First-principles data

- triclinic Sn4Mg2Sr in P-1, neutral vacancy on the Mg sublattice, 28-atom cell, from the pure elements: DFT-PBEsol E_form 0.65 eV
- tetragonal NbCoGe2(100) in P4/nmm, 12.9 Å film: DFT-HSE06 (remark: doubtful: it includes the strain energy of another functional's geometry) specific surface energy 2.04 J m⁻²